Computed values

compound; symmetry; functional; result
TlAgHfS3; P21/m; r2SCAN; formation energy -1.06 eV per atom
cubic Rb4CaMn3F12; Im-3m; r²SCAN+U; "field gradient's asymmetry (Mn) 0.00; quadrupole coupling size (Mn) 14.9 MHz; highest NQR line (Mn) 4.47 MHz"
triclinic NaBa6; P-1; r2SCAN; volume 63.6 Å³ per atom
tetragonal FeRhGe; P4/nmm; r2SCAN; "shear modulus 63.2 GPa; Young's modulus 171 GPa; Poisson ratio 0.35; density 9.43 g/cm³; hydrostatic bulk modulus 188 GPa; universal anisotropy index 2.8"
GdCu2In; Fm-3m; r2SCAN; "shear modulus 40.1 GPa; Young's modulus 105 GPa; Poisson ratio 0.31; density 9.08 g/cm³; hydrostatic bulk modulus 91.7 GPa; universal anisotropy index 0.05"
orthorhombic Sc2Ni3Ge4; Cmce; r2SCAN; "interband ε2 (3 eV) 15; interband ε2 (5 eV) 11"
monoclinic Y8Co5; P21/c; r2SCAN; "states at the Fermi level per eV per atom of its element (Y 4d) 0.71; states at the Fermi level per eV per atom of its element (Co 3d) 0.52"
orthorhombic MoRh2; Pnma; r2SCAN; "field gradient Vzz (Mo) 1.20 ×10²¹ V/m²; field gradient's asymmetry (Mo) 0.94; quadrupole coupling size (Mo) 0.637 MHz; highest NQR line (Mo) 0.170 MHz"
CaNi2RuGa4; R-3m; r2SCAN; "reflectance (450 nm) 44 %; reflectance (550 nm) 51 %; reflectance (633 nm) 60 %; reflectance (650 nm) 61 %"
monoclinic ErYO2Te; P21/m; r2SCAN; distance to the next valence band 0.27 eV
FePd4; I4/m; r2SCAN; states at the Fermi level 0.82 per eV per atom
orthorhombic LaSe2S; Cmcm; r²SCAN+rVV10; "mean Bader charge (La) 1.83 e; mean Bader charge (Se) -0.28 e; mean Bader charge (S) -1.27 e"
orthorhombic Fr3InBi2; Ibam; r²SCAN+rVV10; "nearest neighbours (In–Bi) 3.01 Å; nearest neighbours (Fr–Bi) 3.85 Å"
monoclinic In3AsP2; Cc; r²SCAN+rVV10; "bulk over shear modulus 2.09; longitudinal sound speed 4.66 km/s; transverse sound speed 2.52 km/s; mean sound speed 2.81 km/s; Debye temperature 281 K; minimum lattice thermal conductivity 0.61 W/(m K)"
hexagonal ZrPdZn4; P6/mmm; r2SCAN; "colour CIELAB (L*) 77; colour CIELAB (a*) -1; colour CIELAB (b*) 6; colour CIELAB (C*) 6"
Sr5AgAu2; I4/mcm; r2SCAN; "interband ε2 (3 eV) 1.6; interband ε2 (5 eV) 3.1"
monoclinic LiFeWO4Cl; P21/m; r²SCAN+U; largest spin moment within a sphere 3.40 μB
cubic Cs2ZnFe(CN)6; Fm-3m; HSE06; "computed least direct gap 6.16 eV; computed band gap with spin-orbit coupling 5.92 eV"
tetragonal MgNi4Zn5; P4/mmm; r2SCAN; "unscreened plasma energy of free electrons 5.08 eV; least unscreened plasma energy over polarisations 4.22 eV; lowest plasmon 13.67 eV; plasmonic quality −ε1/ε2 at 633 nm 0.62; sunlight absorbed by an opaque piece 35 %; daylight through a 10 nm film 34 %"
CoNiRh; I4mm; r2SCAN; formation energy 0.03 eV per atom
Zr2Zn2InAl; P-6m2; r2SCAN; formation energy -0.42 eV per atom
Sr3GaHO4; I4/mcm; r2SCAN; electron effective mass 1.20 electron masses
cubic Ca3Pd4Ge4; I-43m; r2SCAN; "unscreened plasma energy of free electrons 3.66 eV; lowest plasmon 12.75 eV; plasmonic quality −ε1/ε2 at 633 nm 0.13; sunlight absorbed by an opaque piece 45 %; daylight through a 10 nm film 32 %; mean interband ε2 from 800 to 2500 nm 25"
Cs8Ga11Cl; R-3c; r2SCAN; "gap slope with pressure -33.1 meV/GPa; computed gap slope with log volume 0.45 eV; computed least direct gap slope with log volume 0.02 eV; hydrostatic bulk modulus 13.7 GPa"
trigonal Fr2RbAt3; P-3m1; r²SCAN+rVV10 shifted to the HSE06 gap; "refractive index at long wavelengths 1.79; electronic permittivity 3.21; refractive index at 589 nm 1.85; birefringence at long wavelengths 0.005; birefringence at 589 nm 0.006; Abbe number 20"
Cr2P; P-62m; r2SCAN; "shear modulus 78.7 GPa; Young's modulus 190 GPa; Poisson ratio 0.21; density 5.66 g/cm³; hydrostatic bulk modulus 107 GPa; universal anisotropy index 0.10"
H5BNCl; Cmc21; r²SCAN+rVV10; "electron mass (along a) 0.78 m_e; electron mass (along c) 0.94 m_e; electron mass (along b) 2.6 m_e"
Ca8Pd2Au3; Cmmm; r2SCAN; "width of hyperbolic range 0.00 eV; mean interband ε2 from 800 to 2500 nm 41"
tetragonal Sr4Mg3Ga; P4/mmm; r2SCAN; "mean Bader charge (Sr) 1.17 e; mean Bader charge (Mg) -1.03 e; mean Bader charge (Ga) -1.58 e"
cubic CsTaBr6; F-43m; r²SCAN+rVV10 shifted to the HSE06 gap; "refractive index at long wavelengths 2.01; electronic permittivity 4.03; refractive index at 589 nm 2.15; Abbe number 7.5; onset of direct absorption at 1 per μm 3.00 eV; computed onset above band gap 0.15 eV"
orthorhombic MgIr3; Imm2; r2SCAN; bulk modulus 270 GPa
Al2TeSe4; I4/m; r²SCAN+rVV10; "shear modulus 24.5 GPa; Young's modulus 56.5 GPa; Poisson ratio 0.15; density 4.56 g/cm³; hydrostatic bulk modulus 25.0 GPa; universal anisotropy index 0.45"